Simulation summary

compound	symmetry	system	functional	result
orthorhombic Ir2Ru	No. 71	-	DFT-r2SCAN	unit-cell parameter a 2.700 Å; lattice parameter b 3.825 Å; c-axis length 8.111 Å; mass density 19.25 g cm⁻³; mean nearest-neighbor separation 2.686 Å; mean Ir–neighbor distance (12 nearest neighbors) 2.704 Å
Sr2Au2Ge3	P21/m	Si substituting for Ge (9-fold site), 1 in 12	DFT-r2SCAN	unit-cell parameter a 4.630 Å; lattice parameter b 7.125 Å; c-axis length 9.986 Å; average bond length at the dopant site (9 nearest neighbors) 2.860 Å; ΔV_atom/V_atom -0.581 %
monoclinic BeLiN	No. 14	-	DFT-HSE06	unit-cell parameter a 4.508 Å; lattice parameter b 4.710 Å; c-axis length 5.763 Å
cubic SiN2	No. 205	silicon-site sodium, 1/16 substitution	DFT-r2SCAN	unit-cell parameter a 4.478 Å; average bond length at the dopant site (6 nearest neighbors) 2.123 Å; ΔV_atom/V_atom 2.610 %
Fe11Si5	Pm-3m	Mn substituting for Si (site 1 of 3), 1 in 10	DFT-PBEsol	unit-cell parameter a 5.510 Å; average bond length at the dopant site (8 nearest neighbors) 2.400 Å; ΔV_atom/V_atom 0.428 %
MnBaN3	-	(100) slab, with a thickness of about 8 Å, orientation given in the ordered crystal's own axes	DFT-PBEsol	unit-cell parameter a 5.583 Å; lattice parameter b 12.28 Å; mean nearest-neighbor separation 1.740 Å; thickness excluding van der Waals radii 6.801 Å
tetragonal AlCuPt2	No. 123	aluminum-site cadmium, 1/8 substitution	DFT-r2SCAN	unit-cell parameter a 3.983 Å; c-axis length 3.515 Å; average bond length at the dopant site (12 nearest neighbors) 2.766 Å; ΔV_atom/V_atom 1.389 %
monoclinic TlNaS3	No. 8	-	DFT-r2SCAN	unit-cell parameter a 8.668 Å; lattice parameter b 7.080 Å; c-axis length 4.518 Å
rhombohedral GaNiMgSr	No. 160	strontium-site barium, 1/8 substitution	DFT-r2SCAN	unit-cell parameter a 4.282 Å; c-axis length 17.81 Å; average bond length at the dopant site (11 nearest neighbors) 3.509 Å; ΔV_atom/V_atom 1.261 %
trigonal PbTa2K3O9	No. 164	-	DFT-r2SCAN	unit-cell parameter a 5.766 Å; c-axis length 7.083 Å
Hf3Fe2Cu	P4/mmm	-	DFT-r2SCAN	unit-cell parameter a 3.115 Å; c-axis length 9.719 Å; mass density 12.51 g cm⁻³; mean nearest-neighbor separation 2.720 Å; shortest interatomic distance d_min 2.705 Å
CoNi2Si6	C2/m	As substituting for Si (4-fold site), 1 in 24	DFT-r2SCAN	unit-cell parameter a 5.367 Å; lattice parameter b 5.361 Å; c-axis length 8.491 Å; average bond length at the dopant site (4 nearest neighbors) 2.362 Å; ΔV_atom/V_atom 1.333 %
β-MoSi2	P6222	Mn substituting for Mo, 1 in 9	DFT-r2SCAN	unit-cell parameter a 4.567 Å; c-axis length 6.554 Å; average bond length at the dopant site (10 nearest neighbors) 2.569 Å; ΔV_atom/V_atom -1.096 %
monoclinic AuIrTi	No. 12	iridium-site nickel, 1/12 substitution	DFT-r2SCAN	unit-cell parameter a 9.551 Å; lattice parameter b 2.978 Å; c-axis length 7.153 Å; average bond length at the dopant site (12 nearest neighbors) 2.765 Å; ΔV_atom/V_atom -0.503 %
monoclinic Ga2Ni4La2Ca	No. 12	-	DFT-r2SCAN	unit-cell parameter a 10.28 Å; lattice parameter b 4.168 Å; c-axis length 8.204 Å
orthorhombic Cu4Sc3Ge4	No. 71	copper-site lithium, 25% Li doping	DFT-r2SCAN	unit-cell parameter a 4.015 Å; lattice parameter b 6.526 Å; c-axis length 13.35 Å; average bond length at the dopant site (5 nearest neighbors) 2.474 Å; ΔV_atom/V_atom 1.049 %
monoclinic MgK2GeS4	No. 5	-	DFT-HSE06	unit-cell parameter a 9.803 Å; lattice parameter b 8.620 Å; c-axis length 7.035 Å; mass density 2.358 g cm⁻³; mean nearest-neighbor separation 2.492 Å; conventional-cell β 134.0 °
tetragonal CuAu2Pd5	No. 139	-	DFT-r2SCAN	unit-cell parameter a 5.509 Å; c-axis length 8.008 Å
rhombohedral AlBiO3	No. 161	aluminum-site indium, 1/8 substitution	DFT-r2SCAN	unit-cell parameter a 5.447 Å; c-axis length 13.55 Å; average bond length at the dopant site (6 nearest neighbors) 2.112 Å; ΔV_atom/V_atom 4.297 %
tetragonal ZnPdLa4	No. 124	palladium-site indium, 1/4 substitution	DFT-PBEsol	unit-cell parameter a 7.642 Å; c-axis length 5.714 Å; average bond length at the dopant site (10 nearest neighbors) 3.202 Å; ΔV_atom/V_atom 0.995 %
tetragonal AuVTi2	No. 123	-	DFT-r2SCAN	unit-cell parameter a 3.160 Å; c-axis length 6.332 Å
β-cristobalite SiO2	No. 122	silicon-site vanadium, 1/16 substitution	DFT-HSE06	unit-cell parameter a 5.034 Å; c-axis length 7.397 Å; average bond length at the dopant site (4 nearest neighbors) 1.764 Å; ΔV_atom/V_atom 1.631 %
Hf3CoSi3	C2/m	-	DFT-r2SCAN	unit-cell parameter a 9.811 Å; lattice parameter b 3.806 Å; c-axis length 12.65 Å
monoclinic Zr2N2O	No. 12	-	DFT-r2SCAN	unit-cell parameter a 13.69 Å; lattice parameter b 3.298 Å; c-axis length 8.237 Å; mass density 6.170 g cm⁻³; mean nearest-neighbor separation 2.142 Å; conventional-cell β 100.4 °